Computed values

- La2NiVO6 (P4/mmm): MS2 (remark: doubtful) net magnetization 0.30 μ_B/atom
- GeSc2Se2Te2 (C2): PBEsol formation energy per atom -0.99 eV/atom
- CoBN2 (P-6m2), constrained to the FeBN2 lattice: WC calculated E_g 0.00 eV
- ordered In0.25Sc0.75N (Pmm2), ε_biax = +2% in the (001) plane: r2SCAN unit-cell edge length a 3.801 Å, b 4.643 Å, lattice constant c 6.318 Å, mass density 4.552 g cm⁻³, average nearest-neighbor distance ⟨d_NN⟩ 2.132 Å, shortest Sc–neighbor distance in the first coordination shell 2.089 Å
- Sb2S3, free-standing 2D crystal: PBEsol+D3 electron affinity (EA) 5.21 eV
- Al2B3N4P (R3m): r²SCAN+rVV10 cell volume per atom 9.0 A^3/atom
- TiWO5 (I4mm), P = 1.5 GPa: vdW-DF-cx cell volume per atom 17.3 A^3/atom
- AlN (F-43m), ε_biax = +2% in the (111) plane: PBEsol unit-cell edge length a 4.426 Å, mass density 3.142 g cm⁻³, average nearest-neighbor distance ⟨d_NN⟩ 1.900 Å, shortest N–neighbor distance in the first coordination shell 1.900 Å, longest N bond length in the first coordination shell 1.922 Å, ε_zz (z normal to the (111) plane) -0.724 % [experiment: unstrained AlN (wurtzite, P63mc): density 3.3 g/cm³ (298 K); unstrained AlN (zincblende, F-43m): a = 4.38 Å (metastable polytype)]